{"formula": "CH adsorbed on the Rh(111) surface precovered with 6.0 × 10^14 CO/cm²", "case": "1.01 nm² surface supercell", "xc": "rev-vdW-DF2", "minimum adsorbate–surface C–Rh distance [angstrom]": 1.96, "d_C–H of the adsorbed species [angstrom]": 1.10}
{"formula": "CH3NC(CH3)NCH2 adsorbate on the Al/Rh-terminated RhAl(110) facet", "xc": "rev-vdW-DF2", "minimum adsorbate–surface C–Rh distance [angstrom]": 2.16, "minimum adsorbate–surface N–Al distance [angstrom]": 1.99, "minimum adsorbate–surface N–Rh distance [angstrom]": 2.22, "d_max(C-N) within the adsorbate [angstrom]": 1.47, "C–C bond distance in the adsorbate [angstrom]": 1.50}